Calculated properties

At the r2SCAN level, Pu2Cu17 (space group R-3m) shows a volume of 13.6 Å^3/atom.
At the r2SCAN level, Cd2PI (space group I-42d) shows a volume of 32.2 Å^3/atom.
At the r2SCAN level, RbEr2CuS4 (space group Cmcm) shows a volume of 22.8 Å^3/atom.
According to r2SCAN+rVV10, Y4Ni2InSi4 (space group C2/m) has a volume of 18.9 Å^3/atom.